Calculated properties

When monoclinic Cu2S3Si is calculated with r²SCAN, the energy to give off solid S is 0.98 eV per S atom and the mass that the first step gives off as S is 25.5 %.
We ran r²SCAN on NaLiS (P4/nmm) and found that its energy to give off solid S is 3.88 eV per S atom and its mass that the first step gives off as S is 25.9 %.